Simulation summary

AuCuSn₈ (C222) (+1% uniaxial strain along [100]) was studied in DFT (PBE) (remark: doubtful), where its density of states N(E) averaged over approximately E_F ± 0.2 eV equals 0.451 states/eV per atom.